First-principles data

| compound | case | theory | isotropic ⁷Li hyperfine coupling a [MHz] | axial ⁷Li hyperfine coupling b (A∥ = a + 2b) [MHz] | quadrupole coupling eQVzz/h of ⁷Li [MHz] | net spin on the atom (in its Voronoi cell) [electrons] |
|---|---|---|---|---|---|---|
| hexagonal GaN | Li_Ga-Mg_Ga, charge -1, spin 1, about Cs symmetry, nucleus: Li with 4 N at 1.93 to 2.27 Å, part of the defect, 2.19 Å from the atom with the most spin | PBEsol on HSE06 geometries | -5.68 | -1.00 | 0.26 | 0.046 |